DFT results

compound  space group  method  remark  dissociation barrier of adsorbed N$_{2}$ (MLIP, on MLIP-relaxed structures) [eV]  N$_{2}$ dissociation final-state energy E$_{FS}$ (adjacent fragments, ML potential energies and geometries) [eV]
Li$_{3}$Ni$_{2}$(0001)  R-3m, No. 166  PET-MAD, on structures that it relaxed and DFT didn't  on (0001), next to Li and Ni  0.36  -1.84